Sc on Al's site next to a vacancy of Al in alpha-Al2O3 (R-3c) (in the lowest form on its migration path) was studied in HSE (remark: a rival form or path lies close; not checked against measurements), where its lowest principal value of the elastic dipole (positive if it expands the crystal) (charge -3, Fermi level at the valence band top) equals 3.8 eV, its middle principal value of the elastic dipole (positive if it expands the crystal) (charge -3, Fermi level at the valence band top) equals 32.8 eV and its highest principal value of the elastic dipole (positive if it expands the crystal) (charge -3, Fermi level at the valence band top) equals 32.8 eV. wurtzite ZnO with Ca on 8.33% of the cation sites ((0001) film at +3% biaxial strain, one quasi-random Zn44Ca4O48 cell) was studied in r²SCAN+rVV10 (remark: not checked against measurements), where its static permittivity perpendicular to c (at fixed strain) equals 9.17 and its static permittivity along c (at fixed strain) equals 10.84. The removal of one surface atom as MoBr5(g) on Br adsorbed on clean Mo(110), coverage 7.2 nm⁻² (cell area 0.84 nm²) was studied in r²SCAN+rVV10 (remark: not checked against measurements; an upper bound), where its removal energy (at the easiest site found, with any ligands taken from the surface) equals 11.98 eV. an interstitial H2O (molecular or as 2 OH) in amorphous InGaZnO4 quenched at 270 K/ps (at a site beside a void where it rests at charge 0 as two hydroxyls, with O bonded to Ga at 1.88 Å, In at 2.14 Å, and O bonded to Ga at 1.90 Å, In at 2.24 Å, Fermi level at the conduction band minimum, against water vapour) was studied in HSE06 (relaxed in HSE06) (remark: a learned potential made the glass; not checked against measurements, and a related check on crystals missed; without dispersion; one site in one model; includes a lasting rearrangement of the glass), where its formation energy (charge 0) equals -1.23 eV.